* trigonal LiNbS2 in P3m1, no. 156: SevenNet-0 (machine-learned potential) bulk modulus B 69 GPa
* AuSe3 in P4/mmm: PBE+D4 bulk modulus B 68 GPa
* cubic ZrVCl6 in Fm-3m, no. 225: SevenNet-0 (machine-learned potential) (remark: not the ground state) bulk modulus B 31 GPa
* cubic LiPb2ReO6 in Fm-3m, no. 225: DFT-PBE bulk modulus B 94 GPa